4-layer stack of BN in Ab Bc Cb Ac stacking, stacking listed bottom to top, anions in uppercase by optB86b-vdW (remark: not checked against measurements) → atom-averaged electrostatic potential of layer 2 minus that of layer 1 (counting from the bottom) 161.0 mV, atom-averaged electrostatic potential of layer 3 minus that of layer 2 (counting from the bottom) 0.0 mV, atom-averaged electrostatic potential of layer 4 minus that of layer 3 (counting from the bottom) -161.0 mV
5-layer stack of WSe2 in AbA CaC BcB CbC BcB stacking, stacking listed bottom to top, anions in uppercase by rev-vdW-DF2 with spin-orbit coupling (remark: not checked against measurements) → atom-averaged electrostatic potential of layer 2 minus that of layer 1 (counting from the bottom) 61.2 mV, atom-averaged electrostatic potential of layer 3 minus that of layer 2 (counting from the bottom) 51.8 mV, atom-averaged electrostatic potential of layer 4 minus that of layer 3 (counting from the bottom) 0.4 mV, atom-averaged electrostatic potential of layer 5 minus that of layer 4 (counting from the bottom) -9.3 mV